Simulation summary

Q: What does ωB97M-V//r2SCAN+rVV10 give for the reaction SnI3* + F* + HI(g) → SnI4* + HF(g) at a top Sn atom (originally bonded to 6 F) on (001)-oriented SnF4 surface (lateral cell area of 1.65 nm²) (remark: not checked against measurements; a state may be metastable)?
A: The energy change on ligand uptake is -0.05 eV.

Task: estimate the HSE06-D3(BJ)//r2SCAN+rVV10 result for the reaction Hf(NMe2)* + F* + Ga(NMe2)3(g) → Hf(NMe2)2* + GaF(NMe2)2(g) at a top Hf atom (originally bonded to 6 F) on (-111)-oriented HfF4 surface (lateral cell area of 1.78 nm²) (remark: not checked against measurements; a state may be metastable).
Answer: energy change on ligand uptake 0.17 eV

Q: What does rev-vdW-DF2//r2SCAN+rVV10 give for the reaction YCl3* + TMEDA(g) → YCl3(TMEDA)* (TMEDA = tetramethylethylenediamine) at a top Y atom (originally bonded to 5 O) on clean Y2O3(111) slab with the bixbyite structure (lateral cell area of 1.94 nm²) (remark: not checked against measurements; a state may be metastable)?
A: The energy change on ligand uptake is -0.69 eV.

Task: estimate the r2SCAN+rVV10 result for the reaction Hf(tfac)3* + F* + Htfac(g) → Hf(tfac)4* + HF(g) (tfac = trifluoroacetylacetonate) at a top Hf atom (originally bonded to 6 F; already out on the surface, 6.3 Å from its lattice site) on fluorinated monoclinic HfO2(-111), with 18.3 F per nm² (in a rebuilt form of the surface, 1.31 nm² cell) (remark: not checked against measurements; a state may be metastable; crowded by its periodic images; includes a rearrangement of the surface; the surface has many rebuilt forms, and lower ones may exist; the surface is metastable, as it has a lower form).
Answer: energy change on ligand uptake -0.01 eV

Q: What does RPBE//r2SCAN+rVV10 give for the reaction Ga(C2H5)* + F* + C2H6(g) → Ga(C2H5)2* + HF(g) at the added Ga atom (originally bonded to 6 F) on GaF3(01-12) with one added GaF3 unit (2.01 nm² cell) (remark: not checked against measurements)?
A: The energy change on ligand uptake is 0.87 eV.

Q: What does r2SCAN+rVV10 give for the reaction ZrI2* + F* + HI(g) → ZrI3* + HF(g) at a top Zr atom (originally bonded to 6 F) on β-phase ZrF4(-111) (lateral cell area of 1.80 nm²) (remark: not checked against measurements)?
A: The energy change on ligand uptake is 0.61 eV.

Q: What does rev-vdW-DF2//r2SCAN+rVV10 give for the reaction AlI* + F* + HI(g) → AlI2* + HF(g) at a top Al atom (originally bonded to 6 F) on alpha-AlF3 (01-12), 6-fold coordinated site (lateral cell area of 1.92 nm²) (remark: not checked against measurements; a state may be metastable)?
A: The energy change on ligand uptake is 1.08 eV.

Q: What does rev-vdW-DF2//r2SCAN+rVV10 give for the reaction Mn* + Cl* + HBr(g) → MnBr* + HCl(g) at a top Mn atom (originally bonded to 5 Cl) on (10-14)-oriented MnCl2 surface (lateral cell area of 1.58 nm²) (remark: not checked against measurements)?
A: The energy change on ligand uptake is -0.10 eV.

Q: What does HSE06-D3(BJ)//r2SCAN+rVV10 give for the reaction In(CH3CN)* + CH3CN(g) → In(CH3CN)2* at a top In atom (originally bonded to 6 F) on (01-12)-oriented InF3 surface (lateral cell area of 1.17 nm²) (remark: not checked against measurements; a state may be metastable)?
A: The energy change on ligand uptake is 0.01 eV.

Q: What does r2SCAN+rVV10 give for the reaction Ga* + Cl* + H2(g) → GaH* + HCl(g) at a top Ga atom (originally bonded to 3 N and 2 Cl) on GaN(0001) with 0.75 ML Cl (relative to top-layer Ga) (lateral cell area of 1.05 nm²) (remark: not checked against measurements; the polar slab has an unscreened field)?
A: The energy change on ligand uptake is 0.92 eV.

Q: What does HSE06-D3(BJ)//r2SCAN+rVV10 give for the reaction Pb* + CO(g) → Pb(CO)* at a top Pb atom (originally bonded to 7 F) on β-phase PbF2(111) (lateral cell area of 1.35 nm²) (remark: not checked against measurements; a state may be metastable)?
A: The energy change on ligand uptake is 1.50 eV.

Task: estimate the r2SCAN+rVV10 result for the reaction Cd(NMe2)* + F* + Ga(NMe2)3(g) → Cd(NMe2)2* + GaF(NMe2)2(g) at a top Cd atom (originally bonded to 7 F) on (111)-oriented CdF2 surface (lateral cell area of 1.50 nm²) (remark: not checked against measurements; a state may be metastable).
Answer: energy change on ligand uptake 0.41 eV

Task: estimate the rev-vdW-DF2//r2SCAN+rVV10 result for the reaction Sc* + F* + Hacnac(g) → Sc(acnac)* + HF(g) (acnac = 4-iminopent-2-en-2-olate) at a top Sc atom (originally bonded to 5 F) on ScF3(100) slab at its fivefold-coordinated site (lateral cell area of 1.62 nm²) (remark: not checked against measurements; includes a rearrangement of the surface).
Answer: energy change on ligand uptake -0.30 eV